{"formula": "monoclinic SnGe3Te4", "sg": "Pm, monoclinic", "case": "neutral V_Sn defect, 32-atom supercell, referenced to the pure elements", "xc": "r2SCAN+rVV10", "defect formation enthalpy ΔHf [eV]": 0.74}